Calculated properties

Formula & Theory & Remark & d$_{NN}$(Pt) at the step foot [Å] & Adatom Bader charge at the step's foot [e] & Absolute Hirshfeld spin moment at the foot of the step [μB] \\
\hline
single indium adatom at a close-packed step of Pt(100) & r²SCAN+rVV10 & the program warned about an electronic state & 2.73 & 0.80 & 0.00 \\